Simulation summary

With rVV10, we obtain for MoTiNbSe6 [P3m1, #156] a volume of 22 Å³/atom. With rSCAN, we obtain for NaBaVF6 [P312] (+1% biaxial strain in the (0001) plane) a magnetic moment of 0.2 μB/atom. Calculations on Ni3CoSi8 [Cmmm, #65] ((010)-plane biaxial strain: +1.5%) with DFT (PBEsol) yield a calculated band gap of 0.0 eV. With DFT (LDA), we obtain for Cu7W [Fm-3m, #225] (lattice parameters set to WRh7 values) (remark: doubtful) a density of states within about 0.2 eV of the Fermi level of 1.168 states/eV per atom and a largest spin moment on one atom of 0.002 μB.